Relaxed structures from a DFT study of the etch step CH3F(g) → CH3 (near the surface, with no covalent bond to it) + F (on 2 Mo) (CH3F breaking its C-F bond) on monolayer MoS2, with one top S in 16 missing

They can include metastable forms, forms that only their symmetry keeps from distorting, and reference structures, such as a clean host or a free molecule. Many lattices were held, and may come from another functional. Learned potentials proposed many of the starting structures, and made any amorphous part.

A slab (1 C, 1 F, 3 H, 16 Mo and 31 S atoms), relaxed in r2SCAN+rVV10 with the first atom held:
52
Lattice="12.6927 0 0 -6.3464 10.9922 0 0 0 20" pbc="T T F"
S 1.587 0.916 6.052
S 11.075 0.918 6.05
S 4.767 6.426 6.05
S 3.164 9.2 6.049
S 6.33 9.178 5.994
S 4.748 0.937 6.101
S 7.913 0.937 6.101
S -0.016 3.681 6.076
S 3.167 3.677 6.09
S 6.331 3.678 6.101
S 9.493 3.678 6.09
S -1.605 6.432 6.077
S 1.573 6.432 6.076
S 7.893 6.426 6.052
S -3.198 9.201 6.052
S -0.017 9.189 6.09
Mo -0.016 1.819 7.607
Mo 3.153 1.84 7.644
Mo 9.509 1.84 7.643
Mo -1.607 4.596 7.633
Mo 1.575 4.596 7.633
Mo 4.751 4.609 7.643
Mo 7.91 4.609 7.644
Mo -3.217 7.361 7.607
Mo -0.016 7.351 7.633
Mo 3.185 7.362 7.606
Mo 6.329 7.405 7.565
Mo -4.828 10.065 7.566
Mo -1.614 10.096 7.644
Mo 1.583 10.095 7.643
Mo 4.794 10.066 7.563
Mo 6.331 1.85 7.66
S 1.524 0.861 9.161
S 4.733 0.928 9.209
S 7.929 0.927 9.207
S 11.137 0.859 9.159
S -0.016 3.66 9.172
S 3.154 3.685 9.196
S 6.33 3.696 9.208
S 9.508 3.685 9.197
S -1.622 6.441 9.173
S 1.591 6.442 9.172
S 4.784 6.508 9.16
S 7.875 6.509 9.161
S -3.274 9.174 9.158
S -0.015 9.174 9.196
S 3.246 9.175 9.159
F 6.392 9.218 10.812
H -4.672 9.882 11.817
C 7.102 9.324 12.009
H 7.336 8.317 12.36
H 6.477 9.85 12.733

A slab (1 C, 1 F, 3 H, 16 Mo and 31 S atoms), relaxed in r2SCAN+rVV10 with the first atom held:
52
Lattice="12.6927 0 0 -6.3464 10.9922 0 0 0 20" pbc="T T F"
S 1.587 0.916 6.052
S 6.329 9.177 6.02
S 4.747 0.937 6.082
S 7.908 0.936 6.082
S 11.07 0.916 6.052
S -0.018 3.677 6.062
S 3.164 3.677 6.073
S 6.328 3.675 6.083
S 9.493 3.677 6.072
S -1.608 6.432 6.062
S 1.573 6.432 6.062
S 4.767 6.423 6.053
S 7.891 6.423 6.053
S -3.197 9.201 6.052
S -0.018 9.186 6.072
S 3.161 9.201 6.052
Mo -0.018 1.826 7.603
Mo 3.157 1.844 7.629
Mo 6.328 1.849 7.643
Mo 9.5 1.844 7.628
Mo -1.608 4.595 7.618
Mo 1.573 4.595 7.619
Mo 4.748 4.599 7.629
Mo 7.91 4.598 7.629
Mo -0.018 7.35 7.619
Mo -3.21 7.357 7.604
Mo 3.176 7.357 7.603
Mo 6.329 7.378 7.579
Mo -4.806 10.077 7.578
Mo -1.608 10.097 7.628
Mo 1.573 10.097 7.628
Mo 4.77 10.077 7.577
F 6.332 9.176 8.994
S 1.539 0.888 9.163
S 4.736 0.929 9.194
S 7.921 0.929 9.193
S 11.117 0.888 9.163
S -0.018 3.666 9.162
S 3.152 3.683 9.183
S 6.329 3.688 9.194
S 9.505 3.683 9.182
S -1.617 6.436 9.162
S 1.583 6.437 9.162
S 4.767 6.478 9.164
S 7.892 6.477 9.164
S -3.244 9.175 9.163
S -0.018 9.173 9.182
S 3.209 9.175 9.163
C 6.351 9.16 11.204
H 6.344 8.083 11.297
H -5.406 9.691 11.299
H 5.423 9.703 11.307

A slab (1 C, 1 F, 3 H, 16 Mo and 31 S atoms), relaxed in r2SCAN+rVV10 with the first atom held:
52
Lattice="12.6927 0 0 -6.3464 10.9922 0 0 0 20" pbc="T T F"
S 1.587 0.916 6.052
S 6.331 9.171 5.995
S 4.748 0.93 6.104
S 7.913 0.93 6.105
S 11.073 0.911 6.053
S -0.018 3.676 6.081
S 3.166 3.672 6.096
S 6.33 3.672 6.106
S 9.494 3.671 6.096
S -1.606 6.424 6.083
S 1.57 6.425 6.081
S 4.765 6.417 6.056
S 7.894 6.418 6.057
S -3.196 9.193 6.055
S -0.017 9.181 6.094
S 3.162 9.193 6.054
Mo -0.016 1.813 7.61
Mo 3.152 1.834 7.647
Mo 9.509 1.832 7.648
Mo -1.608 4.589 7.639
Mo 1.574 4.589 7.638
Mo 4.75 4.602 7.649
Mo 7.91 4.601 7.649
Mo -0.017 7.345 7.638
Mo -3.217 7.355 7.612
Mo 3.184 7.355 7.611
Mo 6.329 7.399 7.569
Mo -4.828 10.061 7.566
Mo -1.614 10.089 7.646
Mo 1.582 10.088 7.647
Mo 4.795 10.058 7.566
Mo 6.331 1.843 7.664
S 1.524 0.854 9.163
S 4.732 0.921 9.211
S 7.929 0.92 9.212
S 11.138 0.852 9.162
S -0.016 3.652 9.177
S 3.152 3.678 9.2
S 6.33 3.688 9.213
S 9.507 3.676 9.202
S -1.624 6.435 9.177
S 1.59 6.435 9.176
S 4.784 6.502 9.165
S 7.874 6.502 9.165
S -3.277 9.171 9.161
S -0.016 9.167 9.2
S 3.246 9.168 9.162
F 6.32 9.15 10.813
C 7.003 8.868 11.997
H -4.723 9.373 11.965
H 7.142 7.787 12.066
H 6.406 9.234 12.834

A slab (1 C, 1 F, 3 H, 16 Mo and 31 S atoms), relaxed in r2SCAN+rVV10 with the first atom held:
52
Lattice="12.6927 0 0 -6.3464 10.9922 0 0 0 20" pbc="T T F"
S 1.587 0.916 6.052
S 7.896 0.952 6.039
S 11.071 0.996 5.973
S -0.012 3.69 6.044
S 9.487 3.707 6.037
S -1.611 6.44 6.038
S 1.571 6.43 6.044
S 7.89 6.436 6.042
S -3.202 9.204 6.041
S -0.041 9.187 6.036
S 3.099 9.17 5.973
S 6.316 9.191 6.032
S 4.733 0.945 6.062
S 3.163 3.684 6.068
S 6.319 3.692 6.063
S 4.774 6.433 6.054
Mo 4.673 10.14 7.451
Mo -0.02 1.841 7.583
Mo 3.149 1.847 7.624
Mo 6.322 1.859 7.612
Mo 9.499 1.868 7.577
Mo -1.611 4.606 7.593
Mo 1.568 4.604 7.606
Mo 4.747 4.613 7.624
Mo 7.912 4.609 7.61
Mo -3.205 7.359 7.59
Mo -0.022 7.357 7.593
Mo 3.169 7.361 7.584
Mo 6.345 7.372 7.598
Mo -4.785 10.077 7.594
Mo -1.61 10.099 7.609
Mo 1.558 10.097 7.577
F 6.558 9.057 8.899
S 7.926 0.934 9.141
S 11.096 0.885 9.106
S -0.025 3.675 9.145
S -1.612 6.441 9.145
S 1.577 6.449 9.144
S 3.206 9.205 9.106
S 1.536 0.904 9.154
S 4.742 0.934 9.173
S 3.149 3.691 9.172
S 6.332 3.689 9.174
S 9.506 3.683 9.153
S 4.757 6.482 9.157
S 7.909 6.451 9.155
S -3.207 9.181 9.153
S -0.01 9.183 9.152
H 5.404 8.943 11.587
H 7.269 8.899 11.718
C 6.314 8.402 11.807
H 6.268 7.37 12.126

A slab (1 C, 1 F, 3 H, 16 Mo and 31 S atoms), relaxed in r2SCAN+rVV10 with the first atom held:
52
Lattice="12.6927 0 0 -6.3464 10.9922 0 0 0 20" pbc="T T F"
S 1.587 0.916 6.052
S 6.33 9.177 5.994
S 4.748 0.934 6.105
S 7.912 0.934 6.105
S 11.074 0.916 6.052
S -0.014 3.681 6.078
S 3.167 3.675 6.093
S 6.331 3.675 6.104
S 9.494 3.676 6.092
S -1.602 6.429 6.078
S 1.573 6.431 6.08
S 4.767 6.423 6.054
S 7.894 6.424 6.053
S -3.196 9.201 6.054
S -0.017 9.189 6.095
S 3.164 9.2 6.053
Mo -0.015 1.819 7.607
Mo 3.151 1.838 7.647
Mo 9.51 1.838 7.646
Mo -1.607 4.594 7.634
Mo 1.577 4.594 7.636
Mo 4.751 4.606 7.647
Mo 7.911 4.606 7.646
Mo -3.214 7.36 7.607
Mo -0.015 7.351 7.636
Mo 3.185 7.362 7.61
Mo 6.33 7.405 7.566
Mo -4.827 10.064 7.567
Mo -1.614 10.094 7.648
Mo 1.584 10.093 7.648
Mo 4.796 10.064 7.566
Mo 6.331 1.849 7.664
S 1.522 0.858 9.163
S 4.732 0.927 9.212
S 7.931 0.926 9.211
S 11.139 0.859 9.161
S -0.016 3.658 9.174
S 3.154 3.682 9.2
S 6.331 3.695 9.211
S 9.508 3.683 9.199
S -1.622 6.439 9.175
S 1.591 6.44 9.175
S 4.785 6.507 9.161
S 7.878 6.508 9.159
S -3.278 9.172 9.161
S -0.016 9.172 9.201
S 3.249 9.175 9.164
F 6.367 9.19 10.814
H 7.13 7.742 12.007
H 5.342 7.871 11.96
C 6.281 8.428 11.981
H 6.308 9.103 12.838

A slab (1 C, 1 F, 3 H, 16 Mo and 31 S atoms), relaxed in r2SCAN+rVV10 with the first atom held:
52
Lattice="12.6927 0 0 -6.3464 10.9922 0 0 0 20" pbc="T T F"
S 1.587 0.916 6.052
S 6.332 9.175 6.002
S 4.749 0.935 6.103
S 7.914 0.934 6.103
S 11.075 0.915 6.052
S -0.014 3.682 6.077
S 3.169 3.676 6.093
S 6.33 3.676 6.103
S 9.495 3.676 6.091
S -1.604 6.431 6.079
S 1.575 6.43 6.08
S 4.771 6.423 6.056
S 7.893 6.424 6.055
S -3.197 9.2 6.054
S -0.014 9.187 6.093
S 3.167 9.199 6.054
Mo -0.015 1.82 7.606
Mo 3.153 1.838 7.645
Mo 9.509 1.839 7.645
Mo -1.606 4.595 7.635
Mo 1.577 4.595 7.636
Mo 4.752 4.607 7.648
Mo 7.912 4.606 7.645
Mo -0.014 7.35 7.636
Mo -3.217 7.36 7.61
Mo 3.189 7.36 7.61
Mo 6.333 7.401 7.574
Mo -4.825 10.066 7.569
Mo -1.613 10.094 7.645
Mo 1.585 10.093 7.646
Mo 4.797 10.065 7.569
Mo 6.332 1.848 7.662
S 1.524 0.864 9.161
S 4.734 0.926 9.209
S 7.93 0.926 9.21
S 11.139 0.863 9.161
S -0.015 3.66 9.173
S 3.154 3.682 9.2
S 6.333 3.693 9.211
S 9.509 3.683 9.198
S -1.621 6.44 9.175
S 1.593 6.44 9.176
S 4.786 6.503 9.165
S 7.88 6.499 9.162
S -3.277 9.174 9.164
S -0.015 9.172 9.199
S 3.249 9.173 9.165
F 6.429 8.64 11.112
H -5.072 10.157 11.728
H 5.862 10.494 11.7
C 6.628 9.75 11.932
H 6.553 9.431 12.974

A slab (1 C, 1 F, 3 H, 16 Mo and 31 S atoms), relaxed in r2SCAN+rVV10 with the first atom held:
52
Lattice="12.6927 0 0 -6.3464 10.9922 0 0 0 20" pbc="T T F"
S 1.587 0.916 6.052
S 3.163 9.2 6.049
S 6.331 9.178 5.994
S 4.747 0.936 6.103
S 7.912 0.937 6.101
S 11.074 0.918 6.05
S -0.017 3.681 6.077
S 3.166 3.677 6.09
S 6.33 3.678 6.103
S 9.493 3.678 6.091
S -1.606 6.432 6.078
S 1.571 6.431 6.077
S 4.767 6.425 6.051
S 7.893 6.426 6.053
S -3.198 9.201 6.053
S -0.018 9.189 6.09
Mo -0.016 1.819 7.607
Mo 3.152 1.84 7.645
Mo 9.509 1.84 7.644
Mo -1.608 4.596 7.634
Mo 1.575 4.595 7.633
Mo 4.75 4.608 7.644
Mo 7.91 4.609 7.645
Mo -3.217 7.362 7.608
Mo -0.017 7.351 7.634
Mo 3.184 7.362 7.607
Mo 6.328 7.405 7.566
Mo -4.828 10.065 7.567
Mo -1.615 10.095 7.646
Mo 1.582 10.094 7.643
Mo 4.793 10.065 7.563
Mo 6.33 1.85 7.661
S 1.524 0.86 9.162
S 4.732 0.928 9.21
S 7.929 0.926 9.208
S 11.137 0.859 9.159
S -0.016 3.66 9.173
S 3.154 3.685 9.197
S 6.33 3.696 9.209
S 9.507 3.684 9.198
S -1.622 6.441 9.174
S 1.591 6.441 9.172
S 4.784 6.507 9.161
S 7.874 6.508 9.162
S -3.275 9.174 9.16
S -0.015 9.174 9.197
S 3.246 9.175 9.159
F 6.4 9.18 10.748
H -4.731 9.849 11.848
C 7.047 9.267 11.982
H 7.284 8.255 12.317
H 6.376 9.761 12.686
